First-principles data

* Dy2CuO4 [I4/mmm]: SevenNet-l3i5 (machine-learned potential) formation energy from the elements -2.70 eV per atom
* rhombohedral PbGe₃ [R3m]: DFT-r2SCAN formation energy from the elements 0.18 eV per atom
* Ir2AlB [Cmcm]: DFT-r2SCAN formation energy from the elements -0.61 eV per atom
* Co3N [P6322], spins ferromagnetic: DFT-r2SCAN (remark: doubtful) formation energy from the elements 0.13 eV per atom
* Ti2MoAl3 [Cmmm]: vdW-DF-cx (remark: doubtful: it includes the strain energy of another functional's geometry) formation energy from the elements -0.35 eV per atom
* orthorhombic LuScNb₂Si₂ [Ima2]: SevenNet-0 (machine-learned potential) (remark: doubtful: it relaxed to a cell whose proportions differ from the given one's by over 8%) formation energy from the elements -0.64 eV per atom
* trigonal BaCa₂MgSi₂O₈ [P3̄m1]: SevenNet-0 (machine-learned potential) formation energy from the elements -3.01 eV per atom
* hexagonal VTe₂ [P6̄m2], ferromagnetic order: optPBE-vdW formation energy from the elements -0.29 eV per atom
* tetragonal NiAg₆Al [P4/mmm]: DFT-PBEsol formation energy from the elements 0.04 eV per atom
* orthorhombic Lu₄AsTe₃ [Cmmm]: DFT-HSE06 (remark: doubtful: it includes the strain energy of another functional's geometry) formation energy from the elements -1.42 eV per atom
* Hg2STe [R3m]: DFT-r2SCAN formation energy from the elements -0.15 eV per atom
* Y2Ag2Ga3 [C2/m]: DFT-r2SCAN formation energy from the elements -0.49 eV per atom